First-principles data

compound	symmetry	case	functional	remark	result
wurtzite GaN	-	B–F defect pair (B_{Ga}–F_{N}), charge +2, atom: F with 3 Ga at 2.08 to 2.13 Å, part of the defect	DFT-r2SCAN	-	Bader charge of F (ground state) -0.81 e
bare C54-phase TiSi2(001)	-	F atom (in F4W; bonded to W, and to Ti of the surface; one of 2 alike) of reacted WF6 (split into F4W (on Si and Ti), F (on Si and Ti) and F (on Ti)), 0.64 nm⁻² coverage	r2SCAN on r2SCAN+rVV10 geometries	the thin slab distorts; the surface is metastable, as it has a lower form; other products may be lower	Bader charge of F (ground state) -0.71 e; Bader charge of F (with the core hole, counting its charge) -0.03 e; adsorbate's gain of Bader electrons with the core hole (which overstates the charge transfer) 0.65; range of the initial-state F 1s shifts over the like atoms (highest less lowest) 0.11 eV
β-Si3N4(0001) with 6.0 F and 6.0 NH per nm²	-	surface F atom (bonded to Al of the adsorbate; 1.8 Å above the adsorbate-free surface's top heavy atom) beside reacted AlMe2(OiPr) (split into C4H10AlFO (with F from the slab, on F) and CH3 (on Si)), 0.67 nm⁻² coverage	r2SCAN on r2SCAN+rVV10 geometries	other products may be lower	Bader charge of F (ground state) -0.87 e; Bader charge of F (with the core hole, counting its charge) -0.01 e
(-111)-oriented monoclinic ZrO2 after surface hydroxylation (4.5 × 10¹⁴ OH/cm² in bridging sites)	-	F atom (bonded to C; one of 6 alike) of intact adsorbed hexafluoroacetylacetone (enol), 0.75 nm⁻² coverage	r2SCAN on r2SCAN+rVV10 geometries	at best metastable, as a reacted form is lower; a bond of the surface opens	Bader charge of F (ground state) -0.66 e; Bader charge of F (with the core hole, counting its charge) 0.07 e; adsorbate's gain of Bader electrons with the core hole (which overstates the charge transfer) 0.15; range of the initial-state F 1s shifts over the like atoms (highest less lowest) 0.18 eV
Si0.5Ge0.5(100)-(2×1), with one H on each dimer atom	-	F atom (in C4F6; bonded to C; F-C 1.37 Å; one of 3 alike) of reacted hexafluorobutadiene (inserted into a surface Ge-Si bond), coverage 0.82 per nm²	r2SCAN on r2SCAN+rVV10 geometries	one random arrangement of the alloy; other products may be lower	Bader charge of F (ground state) -0.66 e; Bader charge of F (with the core hole, counting its charge) 0.06 e; adsorbate's gain of Bader electrons with the core hole (which overstates the charge transfer) 0.30; range of the initial-state F 1s shifts over the like atoms (highest less lowest) 0.19 eV
cubic Al3Sc	No. 221	interstitial F atom, another low-energy configuration, F with 2 neighboring Al, 1.48 Å from the closest Al site of the perfect crystal	DFT-r2SCAN	-	Bader charge of F -1.07 e; Bader volume of F 10.4 Å³
non-crystalline Al2O3 carrying 7.2 fluorine atoms per nm² of surface	-	surface F atom (bonded to Al, and to Hf of the adsorbate; 0.2 Å below the adsorbate-free surface's top heavy atom) beside intact adsorbed HfCl4, 0.90 nm⁻² coverage	r2SCAN on r2SCAN+rVV10 geometries	one small patch, and a learned potential made the glass; the surface is metastable, as it has a lower form; at best metastable, as a reacted form is lower	Bader charge of F (ground state) -0.84 e; Bader charge of F (with the core hole, counting its charge) -0.04 e
Si(100)-(2×1), with one OH and one H on each dimer, and every OH on the same side of the row	-	F atom (bonded to 2 Si of the surface) of reacted NF3 (split into N (on Si) and 3 × F (on Si)), coverage 0.85 per nm²	r2SCAN on r2SCAN+rVV10 geometries	other products may be lower	Bader charge of F (ground state) -0.92 e; Bader charge of F (with the core hole, counting its charge) -0.15 e; adsorbate's gain of Bader electrons with the core hole (which overstates the charge transfer) 0.23